DFT results

| crystal | space group | system | method | remark | log10 of the vacancy concentration per host atom required to trap 50% of the Br at 100 °C | log10 of the vacancy concentration per host atom required to trap 50% of the Br at 400 °C | log10 of the vacancy concentration per host atom required to trap 50% of the Br at 800 °C |
|---|---|---|---|---|---|---|---|
| PtAl2 | Fm-3m | Br trapped at a vacancy of Al | r2SCAN+rVV10 on rescaled r2SCAN geometries | not checked against measurements; the lowest interstitial has a host atom off its site, which may take a high barrier to reach; in the undisturbed crystal it would dissolve less, bind to vacancies much more strongly and perhaps move faster | -13.0 | -6.9 | -4.2 |